DFT results

Compound & Symmetry & Method & Remark & Result \\
\hline
Heusler Au$_2$InZr & Fm$\bar{3}$m, cubic & r2SCAN & - & formation energy from the elements -0.52 eV per atom \\
CrI$_6$Pb$_2$ & P$\bar{1}$, triclinic & r2SCAN+rVV10 & - & maximum local magnetic moment 3.71 μ_B; saturation magnetic polarisation J$_s$ 0.00 T; energy change from FM to the most stable non-FM ordering -4 meV per magnetic atom \\
AlCoNiSc & F$\bar{4}$3m, cubic & r2SCAN & the magnetic order is undecided & maximum local magnetic moment 1.33 μ_B; saturation magnetic polarisation J$_s$ 0.00 T; magnitude of the spin polarization at the Fermi level 0.0 %; energy change from FM to the most stable non-FM ordering -4 meV per magnetic atom \\
Cs2CuSb & P42/m & r2SCAN & - & V/N 41.3 Å³ per atom \\